With HSE06 hybrid DFT, we obtain for LiH (space group Fm3̄m, cubic) a calculated minimum vertical gap between the valence and conduction bands of 3.95 eV. With HISS, we obtain for defect chalcopyrite ZnGa₂Se₄ (r2SCAN-optimized structure) a calculated minimum vertical gap between the valence and conduction bands of 2.92 eV. Measurements on it find a band gap of 2.2 eV (defect chalcopyrite, 298 K, approximate). With r2SCAN0, we obtain for cotunnite (PbCl2) (space group Pnma) (on the r2SCAN+rVV10 structure) a calculated minimum vertical gap between the valence and conduction bands of 5.98 eV. In the lab, it shows a band gap of 4.86 eV (orthorhombic, 5 K, from n=1 and n=2 excitons, assumed hydrogenic, exciton series). Calculations on weissbergite (TlSbS₂) with B3LYP (remark: it relaxed far from the starting structure) yield a calculated minimum vertical gap between the valence and conduction bands of 2.80 eV. In experiments on TlSbS2 (P-1), the smallest direct gap is 1.69 eV (300 K, reflectivity). With DD-r2SCANH with spin-orbit coupling, we obtain for K₃NaSn₃Se₈ (space group P4/nbm, tetragonal) (geometry optimized at the r²SCAN+rVV10 level) a calculated minimum vertical gap between the valence and conduction bands of 2.85 eV. With HSE06+D3, we obtain for rock-salt CsF a calculated minimum vertical gap between the valence and conduction bands of 7.49 eV. Calculations on Co₃Al₂Si₃O₁₂ garnet with r2SCAN meta-GGA yield a calculated minimum vertical gap between the valence and conduction bands of 2.32 eV. With HSE06+D3, we obtain for antifluorite K₂O (space group Fm3̄m, cubic) a calculated minimum vertical gap between the valence and conduction bands of 4.01 eV. With G0W0 from HSE06, we obtain for SrGa₂S₄ (space group Fddd, orthorhombic) (r2SCAN-optimized structure) a calculated minimum vertical gap between the valence and conduction bands of 4.89 eV. With revPBE, we obtain for olivine-type Cd₂GeO₄ a calculated minimum vertical gap between the valence and conduction bands of 1.14 eV. With HSE06 hybrid DFT, we obtain for Cs₂Cd₃Te₄ (space group Ibam, orthorhombic) a calculated minimum vertical gap between the valence and conduction bands of 2.42 eV. Experiment gives it a band gap of 2.45 eV (direct). Calculations on antifluorite Mg₂Si (r2SCAN-optimized structure) with an optimally tuned hybrid yield a calculated minimum vertical gap between the valence and conduction bands of 2.41 eV. Measurements on it find a smallest direct gap of 2.27 eV (antifluorite, E0 transition at k = 0, tentative assignment, electroreflectance).